{"formula": "Zr2Al2Se3S3", "sg": "Pm, monoclinic", "case": "cell parameters taken from Sc2Zr2Se3S3", "xc": "HSE06", "calculated E_gap [eV]": 0.00}
{"formula": "InAg2SbSe4", "sg": "I-4m2, tetragonal", "xc": "PBEsol", "calculated E_gap [eV]": 0.00}
{"formula": "Ga4InN2As3", "sg": "R3m, rhombohedral", "case": "+2.4% [11-20] uniaxial strain", "xc": "HSE06", "calculated E_gap [eV]": 0.00}
{"formula": "Zn3Hg2Se4Te", "sg": "R3m, rhombohedral", "case": "under an applied pressure of 6 GPa", "xc": "HSE06", "calculated E_gap [eV]": 0.85}
{"formula": "CuGa4AlTe8", "sg": "P-42m", "xc": "HSE06", "calculated E_gap [eV]": 0.82}
{"formula": "Sr2Cs2STe2", "sg": "C2/m, monoclinic", "xc": "HSE06", "calculated E_gap [eV]": 3.21}
{"formula": "carbon dioxide", "sg": "Pbcn, orthorhombic", "case": "under an applied pressure of 6 GPa", "xc": "HSE06+D3(BJ)", "calculated E_gap [eV]": 8.79}
{"formula": "TiBiO3", "sg": "P6_3/mmc, hexagonal", "xc": "HSE06", "calculated E_gap [eV]": 0.00}
{"formula": "Nb2Zr2C3", "sg": "C2/m, monoclinic", "xc": "r2SCAN+rVV10", "calculated E_gap [eV]": 0.00}
{"formula": "Pb2SnSiP4", "sg": "I-4", "xc": "HSE06", "calculated E_gap [eV]": 0.42}
{"formula": "IrSc2Mg", "sg": "P4/mmm, tetragonal", "xc": "PBEsol", "calculated E_gap [eV]": 0.00}
{"formula": "CrRbF3", "sg": "C2/m, monoclinic", "xc": "ωB97X", "calculated E_gap [eV]": 7.95}